lanthanum indium copper oxide LaIn₃Cu₄O₈ (space group R3̄m) / r²SCAN (remark: doubtful: the cell and its end members may not have kept one structure) / E_mix (ref. LaCuO₂ and InCuO₂, both R3̄m) 51.56 meV atom⁻¹